Calculated properties

Crystal  Space group  System  Functional  Calculated minimum direct band gap [eV]
triclinic As₄S₃O  P1  -1.5% biaxial strain in the (001) plane  N12-SX  1.562
K4SSe  C2/m  -  DFT-HSE06  2.604
tetragonal AlCs₂H₅  P4/mmm  -  GW (G₀W₀@r2SCAN)  4.841
hexagonal MgCN₂  P6₃/mmc  +4.5% shear strain between [1-100] and [0001]  QSGW  7.103
orthorhombic GaSc₅N₆  Pmmm  -  DD-RSH-CAM  1.529
orthorhombic B₄PAsSb₂  Amm2  -0.75% biaxial strain in the (010) plane  vdW-DF3-opt2  0.686
K2InBiCl6  R3  +1.12% shear strain between [11-20] and [0001]  GLLB-SC  3.862
Li2CaCd2Te4  C2/m  -  DD-PBE0  2.392